Simulation summary

When tetragonal Ti4VMn5 (P4/mmm) is calculated with DFT (r2SCAN), the site moments (V) is -1.91 μB.
When tetragonal BaAc2ZnO5 (I4/mcm) is calculated with DFT (r2SCAN), the electron mass (in the ab plane) is 0.63 m_e and the electron mass (along c) is 2.2 m_e.